Relaxed structures from a DFT study of a Ge dangling bond (backed by two Si and one Ge) near the interface of SiO2 on relaxed Si0.25Ge0.75(001)

They can include metastable forms and reference structures, such as a clean host or a free molecule. Learned potentials proposed many of the starting structures, and made any amorphous part.

A reaction's end (Ge70H6NO72Si66, net moment 1 μB), relaxed in r2SCAN:
215
Lattice="11.2212 0 0 0 11.2212 0 0.0683 0.5976 30.4881" pbc="T T T"
O 10.571 5.586 0.141
O 11.113 0.355 0.337
O 3.557 11.141 0.418
Ge 6.655 1.19 0.499
Ge 1.668 7.449 0.5
O 5.344 9.308 0.472
Si 4.786 4.827 0.691
Si 6.671 6.388 0.703
Si 0.953 1.517 0.803
Si 10.076 10.4 0.83
Si 9.627 4.504 0.905
Si 5.865 8.372 1.714
Si 2.739 0.393 1.794
Ge 5.644 2.951 1.921
Ge 2.894 5.821 1.857
Ge 8.322 0.204 2.024
Ge 0.082 8.669 1.962
Ge 11.031 3.047 2.118
Ge 8.282 5.761 2.317
Ge 4.134 1.625 3.309
Ge 1.428 4.431 3.322
Ge 4.272 7.274 3.274
Ge 7.015 9.839 3.309
Ge 1.555 10.055 3.306
Ge 9.823 7.297 3.405
Ge 9.673 1.614 3.514
Ge 6.974 4.213 3.582
Ge 5.54 0.103 4.665
Ge 11.217 0.154 4.735
Si 2.786 3.024 4.74
Si 2.877 8.639 4.724
Ge 5.527 5.761 4.784
Ge 11.208 5.807 4.756
Si 8.435 8.631 4.811
Si 8.392 2.957 4.978
Ge 1.382 1.623 6.115
Ge 7.011 7.193 6.128
Ge 1.42 7.251 6.1
Si 4.177 9.997 6.133
Ge 6.935 1.509 6.167
Si 4.123 4.383 6.157
Si 9.809 4.408 6.181
Si 9.804 10.003 6.154
Ge 2.783 0.179 7.518
Ge 5.527 2.98 7.534
Ge 11.188 3.009 7.548
Ge 2.756 5.794 7.535
Ge 5.569 8.616 7.516
Ge 11.188 8.615 7.538
Ge 8.402 5.786 7.557
Ge 8.391 11.362 7.552
Ge 4.146 7.225 8.944
Ge 4.131 1.602 8.983
Ge 9.748 1.613 8.952
Ge 1.367 4.393 8.979
Ge 6.977 4.366 8.959
Ge 9.763 7.223 8.982
Ge 1.377 10.006 8.97
Ge 6.978 9.974 8.975
Ge 5.525 5.783 10.343
Si 2.767 3.023 10.364
Si 8.385 3.004 10.359
Ge 11.14 5.769 10.381
Si 2.773 8.611 10.355
Si 8.343 8.597 10.366
Ge 5.558 11.4 10.373
Ge 11.133 11.4 10.358
Ge 1.335 1.648 11.718
Si 4.131 4.401 11.732
Ge 1.369 7.194 11.732
Si 4.158 9.979 11.716
Si 9.697 9.989 11.693
Ge 6.986 1.634 11.756
Si 9.732 4.37 11.753
Ge 6.936 7.197 11.755
Ge 11.059 8.57 13.037
Ge 2.76 11.398 13.032
Ge 5.563 3.091 13.134
Ge 8.318 5.736 13.141
Ge 8.37 11.387 13.139
Ge 11.152 3.048 13.172
Ge 2.753 5.756 13.17
Ge 5.495 8.599 13.177
Ge 1.271 9.993 14.339
Ge 4.116 1.667 14.44
Ge 9.696 7.159 14.53
Ge 9.738 1.625 14.553
Ge 4.067 7.2 14.639
Ge 6.955 9.99 14.576
Ge 1.338 4.419 14.675
Ge 6.911 4.462 14.705
Si 2.493 8.585 15.827
Ge 5.41 11.394 15.842
Si 8.407 8.622 15.947
Ge 11.209 11.406 15.859
Si 2.766 2.946 15.969
Si 8.348 2.972 15.967
Ge 11.108 5.866 16.07
Ge 5.512 5.955 16.186
Ge 3.487 10.39 16.969
Si 1.88 0.996 17.065
Si 10.253 9.602 17.074
H 7.46 11.251 17.132
Si 0.707 7.841 17.218
Si 4.278 4.206 17.337
Ge 9.865 4.188 17.389
Si 7.045 7.446 17.498
Si 7.468 1.469 17.552
H 10.942 3.187 17.827
O 7.753 6.283 18.378
Si 5.527 2.479 18.484
O 3.368 4.961 18.518
O 6.596 8.602 18.601
O 9.952 10.153 18.593
O 1.696 1.055 18.716
O 8.689 1.372 18.698
N 3.506 9.852 18.731
H 3.545 8.843 18.821
O 4.295 1.466 18.903
O 0.958 7.638 18.851
Si 8.872 5.42 19.165
H 4.276 10.235 19.259
Si 9.205 11.275 19.487
O 0.95 5.146 19.639
Si 2.883 1.54 19.71
Si 2.46 4.604 19.81
O 9.949 6.473 19.782
O 6.091 3.063 19.899
Si 0.329 6.616 19.944
O 2.475 3.041 20.097
Si 6.876 9.255 20.066
O 7.884 10.509 20.063
O 8.134 4.658 20.396
O 10.254 0.616 20.59
O 5.474 9.81 20.702
Si 6.694 4.141 20.923
O 5.638 5.363 20.992
O 3.115 0.793 21.107
O 3.01 5.301 21.146
O 7.396 8.099 21.097
O 4.235 7.557 21.236
O 0.662 7.124 21.439
Si 4.339 6.007 21.683
Si 4.632 8.999 21.843
Si 10.678 11.4 22.081
O 9.99 9.947 22.231
O 6.86 3.417 22.346
O 3.307 9.75 22.334
O 1.033 11.218 22.391
Si 2.644 11.229 22.422
Si 7.101 7.942 22.686
Si 0.573 6.89 23.033
O 5.71 8.724 23.038
O 10.081 1.24 23.133
O 7.011 6.392 23.118
O 4.346 5.834 23.294
O 11.038 5.505 23.381
O 8.282 8.527 23.576
Si 9.76 9.115 23.583
O 2.028 6.927 23.707
O 10.93 8.043 23.746
O 3.199 0.646 23.795
Si 6.642 3.01 23.887
O 5.266 2.208 24.097
O 7.806 1.975 24.309
Si 9.414 1.964 24.406
O 9.913 3.475 24.427
Si 3.289 6.266 24.447
Si 10.195 5.022 24.673
Si 7.235 5.885 24.651
O 6.659 4.375 24.776
O 9.769 10.095 24.825
Si 4.149 1.36 24.888
O 8.828 5.851 24.893
O 2.873 4.96 25.288
O 3.95 7.364 25.428
O 3.229 2.396 25.71
O 6.537 6.949 25.668
O 9.841 1.246 25.794
O 11.057 5.207 26.021
O 4.809 11.549 25.961
Si 10.282 10.938 26.056
O 0.673 10.819 26.17
Si 3.264 3.85 26.387
Si 5.216 7.568 26.416
O 5.254 9.13 26.863
O 4.703 4.164 27.047
Si 4.55 10.555 27.227
O 9.617 10.305 27.386
O 2.945 10.407 27.412
O 2.226 3.859 27.603
Si 10.776 5.094 27.602
Si 1.477 11.033 27.562
O 5.035 6.691 27.766
O 1.416 1.383 27.887
O 9.267 5.592 27.947
O 10.979 3.558 28.123
Si 5.269 5.143 28.194
O 6.835 4.753 28.318
O 0.617 6.087 28.327
Si 1.221 2.893 28.397
Si 10.325 9.755 28.726
O 0.665 10.236 28.719
O 5.082 11.153 28.656
O 10.36 8.155 28.879
Si 8.096 5.439 29.05
Si 0.191 7.088 29.532
O 4.536 4.948 29.624
H 7.403 2.341 29.741
O 7.541 6.836 29.716
O 1.561 2.913 29.971
O 9.493 10.385 29.952
O 8.683 4.485 30.242
Si 5.093 11.349 30.289
H 2.743 9.066 30.461

A reaction's end (Ge70H6NO72Si66, net moment 1 μB), relaxed in r2SCAN:
215
Lattice="11.2212 0 0 0 11.2212 0 0.0683 0.5976 30.4881" pbc="T T T"
O 10.547 5.581 0.102
O 11.119 0.331 0.339
O 3.559 11.122 0.428
Ge 6.662 1.178 0.505
Ge 1.66 7.428 0.489
O 5.359 9.296 0.459
Si 4.785 4.816 0.707
Si 6.671 6.378 0.713
Si 0.959 1.49 0.812
Si 10.073 10.381 0.823
Si 9.625 4.496 0.892
Si 5.872 8.365 1.713
Si 2.745 0.372 1.809
Ge 5.65 2.936 1.928
Ge 2.893 5.811 1.864
Ge 8.329 0.187 2.03
Ge 0.083 8.65 1.957
Ge 11.039 3.039 2.107
Ge 8.29 5.745 2.318
Ge 4.148 1.601 3.319
Ge 1.44 4.41 3.33
Ge 4.283 7.261 3.279
Ge 7.028 9.819 3.317
Ge 1.565 10.029 3.309
Ge 9.839 7.274 3.411
Ge 9.692 1.599 3.514
Ge 6.99 4.191 3.586
Ge 0.016 0.135 4.74
Si 2.805 3.002 4.749
Si 2.893 8.62 4.734
Ge 5.56 11.305 4.678
Ge 5.546 5.742 4.788
Ge 11.227 5.787 4.768
Si 8.454 8.61 4.819
Si 8.413 2.939 4.985
Ge 1.409 1.597 6.127
Ge 1.446 7.226 6.112
Ge 7.036 7.168 6.138
Si 4.203 9.97 6.147
Ge 6.963 1.487 6.177
Si 4.149 4.359 6.165
Si 9.835 4.382 6.195
Si 9.829 9.981 6.161
Ge 2.815 0.153 7.536
Ge 5.558 2.957 7.547
Ge 2.791 5.771 7.541
Ge 5.6 8.588 7.529
Ge 11.219 2.984 7.561
Ge 8.431 5.762 7.572
Ge 11.219 8.594 7.551
Ge 8.429 11.345 7.557
Ge 4.168 1.575 9.002
Ge 9.795 1.575 8.973
Ge 7.018 4.333 8.979
Ge 1.41 4.365 8.989
Ge 4.186 7.187 8.963
Ge 9.799 7.197 8.997
Ge 1.419 9.973 8.993
Ge 7.018 9.955 8.978
Si 2.806 2.994 10.383
Si 8.433 2.968 10.378
Ge 5.571 5.744 10.372
Ge 11.183 5.74 10.391
Si 2.823 8.58 10.379
Si 8.388 8.586 10.373
Ge 5.605 11.374 10.39
Ge 11.193 11.375 10.393
Ge 1.412 7.16 11.748
Si 4.201 9.957 11.736
Si 9.753 9.96 11.719
Ge 1.405 1.614 11.764
Ge 7.036 1.601 11.784
Si 4.179 4.345 11.764
Si 9.781 4.34 11.764
Ge 6.991 7.182 11.754
Ge 8.377 5.724 13.134
Ge 11.108 8.532 13.062
Ge 2.872 11.406 13.092
Ge 5.62 3.049 13.184
Ge 11.199 3.011 13.197
Ge 2.792 5.708 13.178
Ge 5.552 8.577 13.177
Ge 8.436 11.365 13.169
Ge 1.323 9.987 14.338
Ge 4.281 1.589 14.592
Ge 9.786 1.612 14.611
Ge 9.773 7.096 14.56
Ge 4.118 7.168 14.608
Ge 7.044 9.923 14.586
Ge 1.414 4.349 14.703
Ge 6.964 4.469 14.706
Si 2.562 8.555 15.8
Ge 0.036 11.362 15.909
Si 2.866 2.924 16.043
Si 8.383 3.013 15.984
Si 8.468 8.545 15.953
Ge 5.773 11.402 16.035
Ge 11.192 5.805 16.108
Ge 5.538 5.931 16.157
Ge 3.637 10.42 16.802
Si 1.96 0.95 17.084
Si 10.299 9.52 17.083
Si 0.776 7.813 17.212
Si 7.244 1.548 17.395
Si 4.261 4.304 17.402
Ge 9.881 4.192 17.468
Si 7.026 7.414 17.463
H 10.898 3.159 17.984
O 8.492 0.96 18.341
O 7.722 6.297 18.414
Si 5.542 2.652 18.54
O 3.313 5.132 18.525
O 6.458 8.552 18.559
O 9.969 9.968 18.644
H 3.749 8.698 18.72
N 3.491 9.681 18.702
O 1.851 0.835 18.764
O 1.027 7.709 18.879
O 4.365 1.555 18.952
H 2.523 9.75 19.009
Si 8.877 5.493 19.207
H 4.097 10.152 19.375
Si 9.1 11.111 19.386
Si 2.933 1.605 19.704
O 0.905 5.228 19.683
Si 2.409 4.664 19.783
O 9.944 6.601 19.765
O 2.342 3.075 19.894
O 6.162 3.146 19.963
Si 0.322 6.715 19.962
Si 6.764 9.165 20.033
O 7.817 10.374 20.063
O 10.068 0.627 20.477
O 8.161 4.785 20.49
O 5.357 9.754 20.652
Si 6.717 4.244 20.989
O 5.62 5.435 21.039
O 3.182 0.932 21.139
O 7.239 8.008 21.074
O 3.002 5.196 21.181
O 4.079 7.55 21.288
O 0.662 7.203 21.464
Si 4.278 5.996 21.72
Si 4.532 8.997 21.852
Si 10.604 11.462 21.963
O 10.029 9.969 22.174
O 0.991 11.378 22.219
O 3.219 9.826 22.263
O 6.868 3.508 22.407
Si 2.599 11.331 22.394
Si 7.023 7.947 22.682
O 9.992 1.27 23.036
O 5.629 8.743 23.029
Si 0.551 6.945 23.057
O 6.955 6.422 23.183
O 4.288 5.835 23.328
O 11.037 5.547 23.389
O 8.235 8.603 23.469
Si 9.724 9.167 23.532
O 2.002 6.999 23.746
O 3.135 0.681 23.802
O 10.872 8.08 23.754
Si 6.617 3.044 23.927
O 5.231 2.241 24.086
O 7.767 1.984 24.33
Si 9.38 1.983 24.349
O 9.859 3.503 24.326
Si 3.248 6.301 24.485
Si 10.173 5.029 24.656
Si 7.22 5.906 24.704
O 6.644 4.394 24.842
O 9.703 10.147 24.776
Si 4.112 1.397 24.886
O 8.82 5.88 24.892
O 2.801 5.007 25.325
O 3.948 7.384 25.451
O 9.873 1.28 25.724
O 3.2 2.441 25.7
O 6.539 6.979 25.721
O 4.777 11.581 25.95
O 11.024 5.138 26.015
Si 10.265 10.96 26.013
O 0.655 10.806 26.123
Si 3.225 3.886 26.403
Si 5.207 7.593 26.452
O 5.246 9.162 26.865
O 4.668 4.212 27.043
Si 4.532 10.584 27.223
O 9.606 10.336 27.351
O 2.926 10.423 27.382
Si 1.453 11.036 27.521
O 2.201 3.863 27.625
Si 10.75 5.078 27.602
O 1.374 1.389 27.832
O 5.015 6.72 27.801
O 9.24 5.58 27.934
O 10.958 3.555 28.157
Si 5.247 5.163 28.21
O 6.81 4.761 28.315
O 0.591 6.097 28.29
Si 1.2 2.879 28.404
Si 10.309 9.766 28.695
O 0.65 10.24 28.681
O 5.058 11.174 28.653
O 10.347 8.165 28.845
Si 8.079 5.433 29.051
Si 0.173 7.093 29.506
O 4.52 4.947 29.636
H 7.411 2.321 29.744
O 7.534 6.831 29.719
O 9.488 10.392 29.929
O 1.574 2.861 29.966
O 8.67 4.474 30.236
Si 5.094 11.344 30.294
H 2.735 9.044 30.444

A reaction's end (Ge70H6NO72Si66, net moment 1 μB), relaxed in r2SCAN:
215
Lattice="11.2212 0 0 0 11.2212 0 0.0683 0.5976 30.4881" pbc="T T T"
O 10.564 5.588 0.097
O 11.145 0.335 0.341
O 5.382 9.307 0.442
O 3.581 11.129 0.43
Ge 6.677 1.187 0.488
Ge 1.672 7.437 0.47
Si 4.8 4.825 0.702
Si 6.687 6.387 0.708
Si 0.984 1.497 0.809
Si 10.091 10.389 0.816
Si 9.64 4.506 0.885
Si 5.889 8.379 1.699
Si 2.77 0.379 1.81
Ge 5.673 2.946 1.92
Ge 2.909 5.825 1.851
Ge 0.103 8.658 1.948
Ge 8.347 0.201 2.016
Ge 11.058 3.05 2.096
Ge 8.311 5.759 2.314
Ge 4.176 1.613 3.317
Ge 1.46 4.421 3.317
Ge 4.3 7.275 3.264
Ge 7.049 9.832 3.304
Ge 1.585 10.034 3.304
Ge 9.861 7.284 3.405
Ge 9.711 1.61 3.501
Ge 7.012 4.203 3.579
Ge 0.036 0.148 4.728
Ge 5.588 0.094 4.674
Si 2.828 3.018 4.739
Si 2.917 8.63 4.729
Ge 0.03 5.796 4.761
Ge 5.565 5.758 4.773
Si 8.476 8.625 4.808
Si 8.438 2.95 4.975
Ge 1.432 1.609 6.113
Ge 1.471 7.234 6.106
Ge 7.057 7.181 6.124
Si 4.229 9.983 6.14
Ge 6.995 1.498 6.174
Si 4.171 4.377 6.155
Si 9.858 4.393 6.187
Si 9.853 9.994 6.151
Ge 2.837 0.168 7.521
Ge 5.583 2.973 7.532
Ge 2.814 5.783 7.547
Ge 0.024 8.608 7.538
Ge 5.63 8.604 7.526
Ge 0.025 2.994 7.554
Ge 8.452 5.776 7.556
Ge 8.46 11.355 7.565
Ge 4.193 1.591 8.982
Ge 9.834 1.588 8.978
Ge 7.041 4.347 8.962
Ge 1.431 4.37 8.989
Ge 4.212 7.209 8.959
Ge 9.824 7.209 8.977
Ge 1.442 9.99 8.978
Ge 7.051 9.963 8.984
Si 2.836 2.999 10.38
Si 8.458 2.983 10.362
Ge 5.599 5.763 10.355
Ge 11.198 5.752 10.375
Si 2.843 8.605 10.368
Si 8.435 8.595 10.377
Ge 5.628 11.395 10.371
Ge 11.234 11.383 10.403
Si 4.204 4.37 11.743
Ge 1.429 7.176 11.721
Ge 7.022 7.191 11.742
Si 4.231 9.984 11.724
Si 9.798 9.972 11.736
Ge 1.446 1.619 11.786
Ge 7.064 1.613 11.761
Si 9.803 4.347 11.755
Ge 5.653 3.07 13.147
Ge 2.804 5.732 13.146
Ge 8.399 5.732 13.128
Ge 11.173 8.54 13.093
Ge 5.584 8.599 13.147
Ge 2.918 11.401 13.141
Ge 11.219 3.025 13.192
Ge 8.445 11.368 13.159
Ge 1.382 9.989 14.392
Ge 4.138 7.196 14.546
Ge 4.34 1.63 14.574
Ge 9.795 1.614 14.584
Ge 9.785 7.104 14.55
Ge 7.04 9.945 14.583
Ge 1.42 4.39 14.678
Ge 6.982 4.477 14.683
Si 8.464 8.554 15.938
Ge 0.047 11.373 15.888
Si 2.865 2.941 15.976
Si 8.403 3.017 15.967
Ge 5.715 11.374 16.038
Ge 11.196 5.823 16.108
Ge 5.535 5.955 16.125
Si 2.836 8.354 16.224
Si 1.944 1.002 17.049
Ge 3.62 10.454 17.01
Si 10.294 9.544 17.063
Si 0.756 7.835 17.243
H 3.566 7.587 17.331
Si 7.206 1.564 17.354
Si 4.239 4.319 17.372
Ge 9.89 4.196 17.451
Si 7.029 7.413 17.465
H 10.918 3.161 17.932
O 8.412 0.936 18.316
O 7.715 6.252 18.369
Si 5.499 2.66 18.532
O 3.266 5.053 18.513
O 6.515 8.545 18.567
O 9.948 9.998 18.608
O 1.713 1.065 18.693
N 3.519 10.015 18.802
O 4.288 1.598 18.892
O 0.926 7.68 18.89
H 3.643 9.017 18.928
Si 8.852 5.457 19.198
H 4.236 10.466 19.351
Si 9.073 11.119 19.372
Si 2.872 1.603 19.692
O 0.872 5.195 19.686
Si 2.384 4.652 19.813
O 9.896 6.551 19.802
O 6.101 3.11 19.972
Si 0.277 6.678 19.98
O 2.377 3.083 20.054
Si 6.776 9.154 20.053
O 7.831 10.363 20.078
O 10.045 0.639 20.457
O 8.119 4.724 20.45
O 5.414 9.768 20.709
Si 6.678 4.214 20.983
O 5.595 5.414 21.029
O 3.157 0.882 21.096
O 7.259 7.985 21.081
O 2.965 5.285 21.168
O 4.11 7.572 21.286
O 0.628 7.179 21.471
Si 4.272 6.022 21.711
Si 4.549 9.013 21.866
Si 10.591 11.457 21.939
O 10 9.971 22.162
O 0.973 11.357 22.205
O 3.241 9.822 22.322
O 6.852 3.49 22.402
Si 2.585 11.312 22.369
Si 7.027 7.929 22.688
O 9.983 1.269 23.017
Si 0.541 6.945 23.064
O 5.639 8.719 23.052
O 6.965 6.398 23.18
O 4.288 5.839 23.32
O 11.019 5.554 23.404
O 8.243 8.574 23.483
Si 9.72 9.168 23.524
O 1.994 6.988 23.747
O 3.099 0.714 23.772
O 10.884 8.098 23.757
Si 6.607 3.029 23.923
O 5.219 2.235 24.083
O 7.757 1.968 24.323
Si 9.371 1.977 24.331
O 9.838 3.5 24.31
Si 3.247 6.298 24.477
Si 10.159 5.019 24.662
Si 7.214 5.891 24.704
O 6.64 4.378 24.841
O 9.697 10.153 24.767
Si 4.088 1.39 24.863
O 8.811 5.869 24.924
O 2.812 4.999 25.318
O 3.936 7.38 25.454
O 9.875 1.285 25.71
O 3.198 2.432 25.71
O 6.528 6.964 25.719
O 4.753 11.562 25.922
O 11.022 5.104 26.018
Si 10.264 10.966 26.001
O 0.653 10.809 26.12
Si 3.229 3.881 26.397
Si 5.199 7.588 26.445
O 5.243 9.157 26.865
O 4.671 4.204 27.048
Si 4.526 10.581 27.206
O 9.605 10.345 27.345
O 2.923 10.418 27.389
Si 1.452 11.038 27.516
O 2.202 3.868 27.62
Si 10.757 5.072 27.604
O 1.375 1.389 27.836
O 5.013 6.72 27.801
O 9.25 5.58 27.939
O 10.967 3.559 28.187
Si 5.249 5.165 28.206
O 6.814 4.766 28.319
O 0.595 6.106 28.276
Si 1.212 2.881 28.405
O 5.06 11.182 28.635
Si 10.309 9.774 28.685
O 0.65 10.242 28.678
O 10.344 8.173 28.844
Si 8.084 5.437 29.048
Si 0.178 7.101 29.491
O 4.529 4.95 29.639
H 7.431 2.335 29.732
O 7.547 6.84 29.716
O 9.497 10.402 29.927
O 1.607 2.86 29.965
O 8.674 4.484 30.24
Si 5.108 11.351 30.273
H 2.748 9.055 30.431

A reaction's end (Ge70H6NO72Si66, net moment 1 μB), relaxed in HSE06:
215
Lattice="11.2212 0 0 0 11.2212 0 0.0683 0.5976 30.4881" pbc="T T T"
O 10.55 5.594 0.103
O 11.134 0.317 0.361
O 3.583 11.121 0.443
Ge 6.676 1.179 0.492
Ge 1.667 7.428 0.482
O 5.378 9.299 0.454
Si 4.801 4.835 0.722
Si 6.688 6.386 0.734
Si 0.97 1.483 0.806
Si 10.083 10.372 0.824
Si 9.636 4.508 0.894
Si 5.884 8.376 1.714
Si 2.763 0.379 1.811
Ge 5.67 2.94 1.921
Ge 2.906 5.824 1.87
Ge 8.341 0.193 2.022
Ge 0.099 8.648 1.96
Ge 11.059 3.046 2.1
Ge 8.312 5.755 2.333
Ge 4.169 1.613 3.32
Ge 1.46 4.414 3.328
Ge 4.297 7.276 3.277
Ge 7.048 9.826 3.316
Ge 1.581 10.034 3.308
Ge 9.861 7.282 3.421
Ge 9.708 1.606 3.505
Ge 7.007 4.192 3.585
Ge 0.034 0.145 4.733
Ge 5.584 0.092 4.674
Si 2.827 3.014 4.749
Si 2.913 8.633 4.736
Ge 0.029 5.79 4.769
Ge 5.564 5.753 4.779
Si 8.475 8.621 4.82
Si 8.435 2.944 4.981
Ge 1.431 1.604 6.122
Ge 1.471 7.232 6.112
Ge 7.057 7.175 6.132
Si 4.226 9.984 6.142
Ge 6.991 1.491 6.178
Si 4.171 4.372 6.163
Si 9.856 4.388 6.19
Si 9.853 9.99 6.159
Ge 2.842 0.166 7.53
Ge 5.584 2.967 7.538
Ge 0.024 8.603 7.545
Ge 5.625 8.603 7.522
Ge 0.023 2.991 7.556
Ge 2.814 5.78 7.551
Ge 8.454 5.771 7.564
Ge 8.458 11.351 7.569
Ge 4.195 1.588 8.998
Ge 9.835 1.583 8.98
Ge 7.044 4.34 8.969
Ge 1.429 4.369 8.993
Ge 4.214 7.208 8.959
Ge 9.824 7.205 8.989
Ge 1.452 9.98 8.982
Ge 7.042 9.959 8.983
Si 2.834 3.005 10.385
Si 8.46 2.976 10.367
Ge 11.204 5.749 10.39
Ge 5.599 5.76 10.354
Si 2.849 8.594 10.377
Si 8.422 8.593 10.373
Ge 5.627 11.384 10.387
Ge 11.243 11.38 10.392
Si 4.204 4.379 11.745
Ge 1.438 7.169 11.743
Ge 7.016 7.186 11.748
Si 4.23 9.967 11.742
Si 9.796 9.967 11.706
Ge 1.46 1.611 11.779
Ge 7.069 1.608 11.771
Si 9.807 4.335 11.761
Ge 5.637 3.059 13.141
Ge 8.4 5.725 13.125
Ge 11.16 8.557 13.067
Ge 2.905 11.391 13.141
Ge 8.475 11.366 13.146
Ge 11.229 3.006 13.19
Ge 2.82 5.731 13.181
Ge 5.581 8.579 13.172
Ge 1.377 9.973 14.399
Ge 9.806 7.098 14.528
Ge 4.343 1.595 14.581
Ge 9.819 1.6 14.602
Ge 4.123 7.208 14.621
Ge 7.087 9.926 14.553
Ge 1.442 4.344 14.687
Ge 6.975 4.465 14.67
Si 8.489 8.535 15.925
Si 2.624 8.599 15.892
Ge 0.075 11.371 15.925
Si 2.883 2.885 16.005
Si 8.403 3.007 15.957
Ge 5.745 11.335 15.992
Ge 11.206 5.795 16.079
Ge 5.545 5.936 16.134
Si 2.029 0.908 17.09
Si 10.311 9.52 17.067
Ge 3.707 10.344 17.098
Si 0.786 7.794 17.195
Si 7.211 1.533 17.317
Ge 9.888 4.189 17.442
Si 4.254 4.293 17.365
Si 7.042 7.398 17.438
H 10.91 3.153 17.936
O 8.415 0.908 18.287
O 7.732 6.266 18.371
Si 5.541 2.656 18.512
O 3.271 5.043 18.496
O 6.485 8.533 18.514
O 9.944 9.969 18.619
O 1.8 0.994 18.752
O 4.337 1.613 18.933
O 0.961 7.618 18.853
Si 8.862 5.461 19.191
N 2.845 9.608 19.157
H 2.958 8.617 19.315
H 1.885 9.856 19.349
Si 9.051 11.096 19.355
Si 2.93 1.633 19.719
O 0.876 5.164 19.681
Si 2.398 4.656 19.799
O 9.914 6.551 19.787
H 3.465 10.109 19.774
O 6.187 3.123 19.924
Si 0.288 6.648 19.96
Si 6.714 9.161 19.99
O 7.78 10.361 20.042
O 2.398 3.091 20.075
O 10.019 0.622 20.447
O 8.139 4.763 20.469
O 5.304 9.739 20.591
Si 6.704 4.215 20.97
O 5.588 5.382 21.035
O 7.199 8.011 21.039
O 3.204 0.873 21.105
O 2.972 5.321 21.136
O 0.647 7.167 21.446
O 4.139 7.564 21.387
Si 4.285 5.996 21.739
Si 4.562 9.041 21.869
Si 10.598 11.478 21.925
O 10.053 9.983 22.164
O 0.991 11.403 22.169
O 3.246 9.843 22.329
O 6.863 3.476 22.382
Si 2.597 11.338 22.387
Si 7.031 7.976 22.648
O 9.99 1.281 23.006
Si 0.56 6.935 23.041
O 5.7 8.856 23.02
O 6.892 6.461 23.169
O 4.264 5.755 23.336
O 11.024 5.556 23.387
O 8.298 8.546 23.407
Si 9.757 9.162 23.508
O 2.009 6.97 23.728
O 10.926 8.103 23.734
O 3.101 0.734 23.788
Si 6.615 3.039 23.907
O 5.245 2.215 24.074
O 7.781 2.008 24.323
Si 9.391 1.983 24.33
O 9.899 3.491 24.331
Si 3.245 6.28 24.482
Si 10.16 5.029 24.644
Si 7.191 5.914 24.671
O 6.615 4.402 24.8
O 8.79 5.857 24.842
O 9.685 10.114 24.771
Si 4.106 1.403 24.872
O 2.792 5.022 25.365
O 3.962 7.378 25.418
O 9.87 1.255 25.694
O 3.228 2.462 25.698
O 6.541 6.977 25.716
O 4.753 11.575 25.935
O 10.988 5.169 26.012
Si 10.253 10.939 25.996
O 0.641 10.781 26.109
Si 3.233 3.892 26.42
Si 5.206 7.595 26.432
O 5.232 9.163 26.848
O 4.668 4.218 27.072
Si 4.519 10.582 27.21
O 9.599 10.334 27.346
O 2.916 10.427 27.375
Si 1.44 11.031 27.5
O 2.203 3.849 27.633
Si 10.738 5.085 27.597
O 1.348 1.385 27.795
O 5.014 6.731 27.784
O 9.235 5.585 27.95
O 10.954 3.558 28.134
Si 5.248 5.185 28.221
O 6.807 4.777 28.338
O 0.584 6.095 28.288
Si 1.186 2.868 28.385
O 5.048 11.165 28.644
Si 10.309 9.769 28.685
O 0.646 10.245 28.668
O 10.354 8.17 28.838
Si 8.078 5.443 29.067
Si 0.173 7.095 29.498
H 7.427 2.326 29.731
O 4.526 4.993 29.651
O 7.539 6.839 29.739
O 1.559 2.834 29.945
O 9.501 10.391 29.928
O 8.673 4.485 30.249
Si 5.104 11.339 30.283
H 2.739 9.043 30.431
